First-principles data

compound, symmetry, system, functional, remark, result
zincblende GaAs, F-43m, "+2.25% shear, axes [110] and [001]", PET-OMat-S (machine-learned potential), -, strain energy 1.932 meV atom⁻¹; τ 1.121 GPa
tetragonal CdSiN2, I-42d, -, GGA-PBEsol, -, "lowest zone-centre optic mode frequency (negative when imaginary) 124.5 cm^-1; mean κ_lat (T = 300 K) 25.21 W/m-K; in-plane (⊥ c) lattice thermal conductivity at 300 K 26.06 W/m-K; κ_L,c(300 K) 23.51 W/m-K; mean κ_lat of the monoisotopic crystal at T = 300 K 26.79 W/m-K"
monoclinic In2C3N6, C2/m, "ε_[100] = -1.5%, uniaxial", HSE, -, lowest zone-centre optic mode frequency (negative when imaginary) 77.12 cm^-1
tetragonal SnMnSr, P4/nmm, -, PBEsol+DMFT, not the ground state, largest screened d-shell local moment in the paramagnetic phase 3.599 μ_B; largest instantaneous d-shell moment m_inst 3.714 μ_B